Calculated properties

1. rutile tin(IV) oxide, iridium incorporated on the tin sublattice, charge +2, spin 1/2, about D2h symmetry, nucleus: Sn with 6 O at 2.05 to 2.08 Å, 5.87 Å from the atom with the most spin, mean of 4 alike: r2SCAN on HSE06 geometries (remark: the isotropic part lacks core polarization) isotropic ¹¹⁹Sn hyperfine coupling a 6.61 MHz, axial ¹¹⁹Sn hyperfine coupling b (A∥ = a + 2b) -0.84 MHz